| Crystal | Space group | System | experiment | Theory | Remark | Specific surface energy [J m⁻²] |
|---|---|---|---|---|---|---|
| IrWO4 | Cmmm, no. 65 | (010) slab, 6.6-Å-thick slab | - | PBE | doubtful: it includes the strain energy of another functional's geometry | 1.13 |
| Al5P2As3 | I-4m2 | (100) surface, 5.9 Å film | - | r²SCAN+rVV10 | doubtful: it includes the strain energy of another functional's geometry | 1.10 |
| thortveitite (Sc2Si2O7) | C2/m, no. 12 | (110) slab, 15.4-Å-thick slab | - | LDA | doubtful: it includes the strain energy of another functional's geometry | 1.31 |
| B1 MgO | - | (001) slab, 12.8-Å-thick slab | surface energy = 1.2 J/m² (rock-salt, (001) face) | PBE+D4 | doubtful: it includes the strain energy of another functional's geometry | 1.14 |
| SiO2 | Pna2_1, no. 33 | (100) slab, 10.2-Å-thick slab | SiO2 (amorphous): mean surface energy = 0.259 J/m² (296 K, heat of solution) | PBEsol | - | 2.04 |
| AlIn2Sb2As | P3m1, no. 156 | (11-20) slab, 6.6-Å-thick slab | - | PBEsol | - | 0.53 |
| ordered MnSi0.5Ge0.5 | P2_1, no. 4 | (100) slab, 9.2-Å-thick slab | - | r2SCAN | doubtful: it includes the strain energy of another functional's geometry | 1.35 |
| Ga3As2Sb | P3m1, no. 156 | (11-20) slab, 8.4-Å-thick slab | - | LAK | doubtful: it includes the strain energy of another functional's geometry | 0.57 |
| NiAl3 | Pnma | (010) surface, 11.0 Å film | - | EAM (force field) | - | 1.44 |
| baddeleyite-type HfO2 | - | (010) slab, 5.1-Å-thick slab | - | PET-OMat-S (machine-learned potential) | - | 2.41 |
| ordered Mg0.25Zn0.75O | P3m1, no. 156 | (11-20) slab, 4.9-Å-thick slab | - | MACE-MPA-0+D3(BJ) (machine-learned potential) | - | 1.38 |
| TcO2 | P21/c | (010) surface, 9.5 Å film | - | r2SCAN | doubtful: it includes the strain energy of another functional's geometry | 1.85 |
| TaZrC2 | R-3m, no. 166 | (10-10) slab, 3.7-Å-thick slab | - | PET-OMat-S (machine-learned potential) | - | 2.70 |
| BaFeCoAs2 | I-4m2 | (100) surface, 5.9 Å film | - | PBE | doubtful | 1.18 |
| hcp Cd | - | (0001) slab, 13.2-Å-thick slab | Cd (phase not stated): mean surface energy = 0.67 J/m² (573 K) | PBEsol | - | 0.34 |
| beta-AlGaO3 | - | (001) slab, 11.1-Å-thick slab | - | PET-OMat-S (machine-learned potential) | - | 1.15 |
| MgCd3O4 | Amm2 | (010) surface, 12.9 Å film | - | r2SCAN | - | 0.87 |
| MgSiN2 | R-3m | (11-20) surface, 5.7 Å film | - | PBE | doubtful: it includes the strain energy of another functional's geometry | 1.69 |
| CsCdBr3 | P63/mmc | (10-10) surface, 13.7 Å film | - | TPSS | doubtful: it includes the strain energy of another functional's geometry | 0.05 |
| NaScHgCd | P4mm | (110) surface, 4.9 Å film | - | revPBE | doubtful: it includes the strain energy of another functional's geometry | 0.73 |
| ordered W0.5Mo0.5Si2 | C2/m, no. 12 | (100) slab, 7.8-Å-thick slab | - | PET-OMAD-S (machine-learned potential) | - | 2.45 |
| tistarite (Ti2O3) | - | (0001) slab, 4.6-Å-thick slab | - | PBEsol | - | 1.30 |
| L10 PdFe | - | (110) slab, 5.7-Å-thick slab | - | MEAM (force field) | - | 2.07 |
| thortveitite-type In2Ge2O7 | - | (110) slab, 15.7-Å-thick slab | - | LDA | doubtful: it includes the strain energy of another functional's geometry | 1.20 |
| NiB | Cmcm, no. 63 | (100) slab, 5.8-Å-thick slab | - | MACE-MPA-0 (machine-learned potential) | - | 2.68 |
| MoW2Si6 | Fmmm, no. 69 | (100) slab, 4.5-Å-thick slab | - | SevenNet-0 (machine-learned potential) | - | 1.37 |
| AlGaIn2As4 | Cm, no. 8 | (010) slab, 4.2-Å-thick slab | - | PBEsol | - | 0.52 |
| TaSiC2 | P63mc | (10-10) surface, 11.1 Å film | - | PET-OMat-S (machine-learned potential) | - | 1.39 |
| Sn2MgO5 | Cmcm, no. 63 | (001) slab, 5.1-Å-thick slab | - | rigid-ion Morse (force field) | - | 2.04 |
| ScInO3 | P6_3/mmc, no. 194 | (10-10) slab, 6.0-Å-thick slab | - | PBE | - | 0.93 |
| hexagonal close-packed Ru | - | (0001) slab, 4.3-Å-thick slab | - | MACE-MPA-0 (machine-learned potential) | - | 2.47 |
| WMo | Cmme | (110) surface, 5.1 Å film | - | PET-OMat-S (machine-learned potential) | - | 3.02 |